| compound | symmetry | case | functional | remark | result |
|---|---|---|---|---|---|
| Hg$_3$CdTe$_4$ | #215 | (110) surface plane | the study of adsorption in HSE06 (starting from r²SCAN+rVV10's structures) | on one of two sides that nearly tie | HSE06-calculated sulfur adsorption energy ΔE_S 0.91 eV; ΔΔE_ads(O − S) from HSE06 hybrid DFT 1.408 eV |
| Cu3Ga | P63/mmc | (0001) surface | the study of adsorption in HSE06 (starting from r²SCAN's structures) | - | HSE06-calculated sulfur adsorption energy ΔE_S -0.702 eV |
| Li3Pt3As2 | I213 | (110) surface | the study of adsorption in HSE06 (starting from r²SCAN's structures) | - | HSE06-calculated sulfur adsorption energy ΔE_S -0.907 eV |
| lautite (CuAsS) | Pnma | (301) surface | the study of adsorption in HSE06 (starting from r²SCAN's structures) | - | HSE06-calculated sulfur adsorption energy ΔE_S 0.26 eV |
| trigonal strontium digermanide | - | (11$\bar{2}$0) surface plane | the study of adsorption in HSE06 (starting from r²SCAN's structures) | - | HSE06-calculated sulfur adsorption energy ΔE_S -1.29 eV |
| tricopper arsenide (Cu$_3$As) | #221 | (111) surface plane, slab: large | the study of adsorption in HSE06 (starting from r²SCAN's structures) | - | HSE06-calculated sulfur adsorption energy ΔE_S -0.607 eV |
| Ag$_3$SiTe$_4$ | #121 | (001) surface plane | the study of adsorption in HSE06 (starting from r²SCAN+rVV10's structures) | - | HSE06-calculated sulfur adsorption energy ΔE_S 0.71 eV |
| Cu2 Ga2 Nd1(103) surface | I4/mmm, No. 139 | - | the study of adsorption in HSE06 (starting from r²SCAN's structures) | - | HSE06-calculated sulfur adsorption energy ΔE_S -2.24 eV |
| Pb7SnTe8 | Fm-3m | (100) surface | the study of adsorption in HSE06 (starting from r²SCAN+rVV10's structures) | on one of two sides that nearly tie | HSE06-calculated sulfur adsorption energy ΔE_S 1.09 eV; ΔΔE_ads(O − S) from HSE06 hybrid DFT 1.10 eV |
| Cu$_2$ZnIn$_2$S$_5$ | #8 | (010) surface plane | the study of adsorption in HSE06 (starting from r²SCAN's structures) | - | HSE06-calculated sulfur adsorption energy ΔE_S 0.49 eV |
| hafnium digermanide (HfGe$_2$) | #63 | (010) surface plane, slab: large | the study of adsorption in HSE06 (starting from r²SCAN's structures) | - | HSE06-calculated sulfur adsorption energy ΔE_S -1.17 eV |
| DyCuGa | #12 | (20$\bar{1}$) surface plane | the study of adsorption in HSE06 (starting from r²SCAN's structures) | - | HSE06-calculated sulfur adsorption energy ΔE_S -2.36 eV |
| ThCu4Ag | F-43m | (111) surface | the study of adsorption in HSE06 (starting from r²SCAN's structures) | - | HSE06-calculated sulfur adsorption energy ΔE_S -2.147 eV |
| RhCu$_3$ | #139 | (112) surface plane | the study of adsorption in HSE06 (starting from r²SCAN's structures) | - | HSE06-calculated sulfur adsorption energy ΔE_S -1.193 eV |
| Ag$_2$HgGeTeSe$_3$ | #8 | (001) surface plane | the study of adsorption in HSE06 (starting from r²SCAN+rVV10's structures) | on one of two sides that nearly tie | HSE06-calculated sulfur adsorption energy ΔE_S 1.06 eV; ΔΔE_ads(O − S) from HSE06 hybrid DFT 0.73 eV |
| Ag1 Be1 Cu3 Y1(0001) surface | R3m, No. 160 | - | the study of adsorption in HSE06 (starting from r²SCAN's structures) | - | HSE06-calculated sulfur adsorption energy ΔE_S -3.237 eV |
| Ag$_3$BiSe$_4$ | #12 | (001) surface plane | the study of adsorption in HSE06 (starting from r²SCAN+rVV10's structures) | - | HSE06-calculated sulfur adsorption energy ΔE_S 0.16 eV |
| Cu$_7$Ag | #225 | (111) surface plane | the study of adsorption in HSE06 (starting from r²SCAN's structures) | on one of two sides that nearly tie | HSE06-calculated sulfur adsorption energy ΔE_S -1.142 eV |
| Ba$_3$Ag$_{11}$ | #71 | (123) surface plane | the study of adsorption in HSE06 (starting from r²SCAN's structures) | - | HSE06-calculated sulfur adsorption energy ΔE_S -1.704 eV |
| germanium ditelluride (GeTe$_2$) | #122 | (100) surface plane | the study of adsorption in HSE06 (starting from r²SCAN+rVV10's structures) | - | HSE06-calculated sulfur adsorption energy ΔE_S 0.27 eV |
| Ag$_2$Al$_2$TeSe$_3$ | #5 | (101) surface plane | the study of adsorption in HSE06 (starting from r²SCAN+rVV10's structures) | - | HSE06-calculated sulfur adsorption energy ΔE_S 0.26 eV |
| HgCd3Te4 | I-42m | (102) surface | the study of adsorption in HSE06 (starting from r²SCAN+rVV10's structures) | - | HSE06-calculated sulfur adsorption energy ΔE_S 0.88 eV; ΔΔE_ads(O − S) from HSE06 hybrid DFT 1.46 eV |